r2SCAN+rVV10 predicts that the band of the O-H stretch of weakly hydrogen-bonded OH bonded to three Mg (3 modes per cell) at the reacting site after the step O-H* + SiMe3(NMe2) → O-SiMe3* + HNMe2 on hydroxylated MgO(111), with 13.1 bridging OH per nm² (lateral cell size 0.9 nm²) (remark: such values missed their lab check in r2SCAN+rVV10; the product may have lower forms) has a mean harmonic wavenumber weighted by IR intensity of 3940 1/cm and a vibrational wavenumber in the harmonic approximation with hydrogen exchanged for deuterium of 2867 1/cm. r2SCAN+rVV10 predicts that a gain peak (mostly the O-H stretch of OH bonded to Si) in the infrared difference spectrum (after less before, reacting groups only, field normal to the surface, 20 cm-1 line width) of the step O-H* + (O)2HfCl2* → (O)3HfCl* + HCl (earlier: HfCl4 binds at O-H and loses Cl as HCl, then the grafted group loses Cl as HCl to another O-H) on amorphous SiO2 with 4.1 OH per nm² (1.5 nm² cell) (remark: such values missed their lab check in r2SCAN+rVV10; one small patch, and a learned potential made the glass; the product may have lower forms) has a harmonic frequency ω of 3852 1/cm. r2SCAN+rVV10 predicts that a loss peak (mostly the Ge-H stretch of GeH bonded to three Si; the lower in wavenumber of 2 such) in the infrared difference spectrum (after less before, reacting groups only, field normal to the surface, 20 cm-1 line width) of the step H* + H* → H2(g) (at neighbouring atoms of two dimers in one row (Ge-H and Ge-H)) on (2×1)-reconstructed Si(001) with all other surface sites left bare (lateral cell size 2.4 nm²) (remark: the product may have lower forms) has a harmonic frequency ω of 2059 1/cm. HSE06 at r2SCAN's lattice predicts that B on Si's site next to a vacancy of N in beta-Si3N4 [P63/m] (charge +2, Cs symmetry, local vibrational mode: the only one, mainly a stretch of N-B) (remark: may lie within the host's longitudinal optical band) has a harmonic frequency ω of 1190 1/cm. r2SCAN+rVV10 gives the band of the antisymmetric deformation of CH3 bonded to Si (6 modes per cell) at the reacting site after the step Ge-H* + SiMe3(NMe2) → Ge-SiMe3* + HNMe2 on H/Ge(100)-(2×1) at 1 ML coverage (one H on each dimerized Ge) (lateral cell size 1.3 nm²) (remark: the product may have lower forms) a mean harmonic wavenumber weighted by IR intensity of 1439 1/cm and a vibrational wavenumber in the harmonic approximation with hydrogen exchanged for deuterium of 1039 1/cm. rev-vdW-DF2 predicts that the band of the bend of OH bonded to two Hf (the highest in wavenumber of 4 such; one mode per cell) at the reacting site before the step (O)2HfCl2* + H2O → (O)2HfCl(OH)* + HCl (earlier: HfCl4 binds at O-H and loses Cl as HCl, then the grafted group loses Cl as HCl to another O-H) on (-111) facet of monoclinic HfO2 hydroxylated to 2.3 terminal and 2.3 bridging OH sites per nm² (lateral cell size 1.3 nm²) (remark: such values missed their lab check in r2SCAN+rVV10) has a harmonic frequency ω of 1048 1/cm. RPBE at r2SCAN's lattice gives a C–vacancy defect pair (C_O–V_O) in β-Ga2O3 (charge +2, at a 3-fold site of O and a 4-fold site of O, C1 symmetry, local vibrational mode: the only one) (remark: its lab check passed, but had no case like this; the structure may be metastable in r2SCAN; may lie within the host's longitudinal optical band) a harmonic frequency ω of 819 1/cm. RPBE at r2SCAN's lattice predicts that Si on C's site next to a vacancy of C in 4H-SiC [P63mc] (4H polytype, charge 0, C1 symmetry, local vibrational mode: the highest of 2, in a phonon gap) (remark: its lab check passed, but had no case like this) has a harmonic frequency ω of 645 1/cm.